DFT results

According to DFT-PBEsol, MgLu₂Zn [P4/mmm] (on the lattice of MgLa2Zn) has a ρλ perpendicular to the c-axis of 13.83 10⁻¹⁶ Ω m² and a bulk resistivity × MFP, c direction of 14.78 10⁻¹⁶ Ω m².

According to DFT-PBEsol, Cu2In [I4/mmm] has a ρλ perpendicular to the c-axis of 8.537 10⁻¹⁶ Ω m² and a bulk resistivity × MFP, c direction of 13.13 10⁻¹⁶ Ω m².

At the DFT-r2SCAN level, ZnAg [P3̄m1] shows a ρλ perpendicular to the c-axis of 9.827 10⁻¹⁶ Ω m² and a bulk resistivity × MFP, c direction of 8.981 10⁻¹⁶ Ω m².

At the DFT-PBEsol level, BaMgZn2Al2 [P-3m1] shows a ρλ perpendicular to the c-axis of 16.20 10⁻¹⁶ Ω m², a bulk resistivity × MFP, c direction of 19.72 10⁻¹⁶ Ω m², a polycrystalline Poisson's ratio ν (Hill average) of 0.248, a longitudinal wave velocity of the polycrystalline aggregate of 4.569 km/s, a S-wave velocity of the polycrystalline material of 2.644 km/s and a Debye temperature from elastic constants of 310.7 K.

At the DFT-PBEsol level, MoPdZn₂ [P4/mmm] (on the lattice of NbPdZn2) (remark: doubtful: it relaxed to a cell whose proportions differ from the given one's by over 8%) shows a ρλ perpendicular to the c-axis of 8.617 10⁻¹⁶ Ω m² and a bulk resistivity × MFP, c direction of 10.70 10⁻¹⁶ Ω m².

According to DFT-r2SCAN, BaCuZnIn [R3m] has a ρλ perpendicular to the c-axis of 14.05 10⁻¹⁶ Ω m² and a bulk resistivity × MFP, c direction of 20.94 10⁻¹⁶ Ω m².

According to SG4, ZrRuSi₂ [R3̄m] has a ρλ perpendicular to the c-axis of 13.39 10⁻¹⁶ Ω m² and a bulk resistivity × MFP, c direction of 19.16 10⁻¹⁶ Ω m².

At the DFT-PBEsol level, Hf2Sb [I4/mmm] shows a ρλ perpendicular to the c-axis of 17.19 10⁻¹⁶ Ω m² and a bulk resistivity × MFP, c direction of 9.235 10⁻¹⁶ Ω m².

At the DFT-r2SCAN level, HfVAl₂ [I4/mmm] shows a ρλ perpendicular to the c-axis of 12.84 10⁻¹⁶ Ω m² and a bulk resistivity × MFP, c direction of 14.04 10⁻¹⁶ Ω m².

According to DFT (LDA), TiTaNb [I4mm] has a ρλ perpendicular to the c-axis of 4.131 10⁻¹⁶ Ω m² and a bulk resistivity × MFP, c direction of 6.662 10⁻¹⁶ Ω m².

At the DFT-PBEsol level, V₂Pd [P4/nmm] shows a ρλ perpendicular to the c-axis of 7.060 10⁻¹⁶ Ω m², a bulk resistivity × MFP, c direction of 20.95 10⁻¹⁶ Ω m², a polycrystalline Poisson's ratio ν (Hill average) of 0.370, a longitudinal wave velocity of the polycrystalline aggregate of 5.692 km/s, a S-wave velocity of the polycrystalline material of 2.583 km/s and a Debye temperature from elastic constants of 364.1 K.

At the DFT-r2SCAN level, LaNiZnSi [R3m] shows a ρλ perpendicular to the c-axis of 13.09 10⁻¹⁶ Ω m² and a bulk resistivity × MFP, c direction of 18.10 10⁻¹⁶ Ω m².

At the DFT-PBEsol level, Ti₃Pd₂ [I4/mmm] shows a ρλ perpendicular to the c-axis of 8.449 10⁻¹⁶ Ω m², a bulk resistivity × MFP, c direction of 17.41 10⁻¹⁶ Ω m², a polycrystalline Poisson's ratio ν (Hill average) of 0.342, a longitudinal wave velocity of the polycrystalline aggregate of 5.341 km/s, a S-wave velocity of the polycrystalline material of 2.618 km/s and a Debye temperature from elastic constants of 350.2 K.

According to DFT-r2SCAN, Ta₂Pd [I4/mmm] has a ρλ perpendicular to the c-axis of 6.604 10⁻¹⁶ Ω m² and a bulk resistivity × MFP, c direction of 10.14 10⁻¹⁶ Ω m².

According to DFT-r2SCAN, Ti2CuAl [P4/mmm] has a ρλ perpendicular to the c-axis of 5.828 10⁻¹⁶ Ω m² and a bulk resistivity × MFP, c direction of 14.28 10⁻¹⁶ Ω m².

According to DFT-r2SCAN, rock-salt lanthanum monoxide (-3% biaxial strain in the (001) plane) has a ρλ perpendicular to the c-axis of 8.363 10⁻¹⁶ Ω m², a bulk resistivity × MFP, c direction of 8.717 10⁻¹⁶ Ω m², an E_strained − E_unstrained of 31.85 meV per atom and a direction-averaged in-plane stress σip (positive for tension) of -10.86 GPa.